{"formula": "InGaZnO₄ in the amorphous phase", "case": "Ga atom (bonded to 5 O; 2.88 Å from the defect) at interstitial H (charge -1; as a hydroxyl; nearest metals Zn at 2.5 Å, Zn at 2.6 Å, In at 2.6 Å, In at 2.8 Å and Ga at 2.9 Å)", "xc": "HSE06 on r2SCAN geometries", "remark": "such values missed their lab check; a learned potential made the glass; metals trap two of the electrons, and in HSE06 such forms are almost never as stable as charge +1; includes a lasting rearrangement of the glass", "⁷¹Ga NMR quadrupolar coupling parameter C_Q [MHz]": -26.3}